* I-42d AgInTe2(110) on F-43m GaN(110): r2SCAN+rVV10 ideal work of separation 0.86 J m⁻², closest atomic contact across the interface 2.22 angstrom, interface dipole -0.12 eV
* P21 HfZrO4(001) [ferroelectric hafnia (100)] on R-3c AlF3(01-12): r2SCAN+rVV10 ideal work of separation 1.84 J m⁻², closest atomic contact across the interface 1.83 angstrom, interface dipole -1.57 eV
* TiO(201̄) on LaOCl(001): r2SCAN+rVV10 (remark: this method failed a lab check: work of separation) ideal work of separation 0.50 J m⁻²
* In₂S₃(001) on SrH₂(100): r2SCAN+rVV10 ideal work of separation 1.08 J m⁻², closest atomic contact across the interface 1.89 angstrom, interface dipole 0.79 eV